First-principles data

Compound, Symmetry, Case, Method, RPBE energy above the lower-energy polymorph in the attempt's report [meV atom⁻¹]
lithium metagermanate, Cmc2_1, compare: structure, RPBE against the same structure, -61